{"formula": "niobium disilicide", "sg": "P6_222", "case": "random distribution of Nb on the Si sublattice, 5.8 per 100 lattice sites, or 9% of the Si sites", "xc": "PBEsol", "typical nearest-neighbor distance d(Nb–Nb) [Å]": 2.78, "typical separation of Nb from its nearest Si neighbour [Å]": 2.61, "typical nearest-neighbor distance d(Si–Si) [Å]": 2.58}